DFT results

zirconium arsenide Zr3As in No. 63, (010) surface plane by r2SCAN -> work function 3.6 eV
LuSBr in No. 59 by HSE06 -> calculated band gap 4.0 eV
HoOF in Pnma by r2SCAN (remark: 4f moments left out) -> net magnetic moment 0.0 μB per atom
Mg-Ti-Pd compound Mg4TiPd5 in No. 65, (151) surface plane by r2SCAN -> surface energy 1.3 J/m²